DFT results

Neutral Rh_Ni in B2CNiRhY [#119] (30-atom simulation cell, with respect to the elemental phases) was studied in SevenNet-0 (machine-learned potential), where its formation enthalpy equals -0.31 eV.
Neutral Va_Pt (site 2 of 4) in In2MoPt9 [#123] (24-atom simulation cell, with respect to the elemental phases) was studied in GGA-PBEsol, where its formation enthalpy equals 0.85 eV.